CdI4V, neutral vacancy on the vanadium sublattice (v_V) in a sheet, 36-atom cell
functional: WC
work function: 5.2 eV

(110) Mn2Ta3W surface in P4/mmm, no. 123, 8.7 Å film
functional: HSE06
work function: 4.9 eV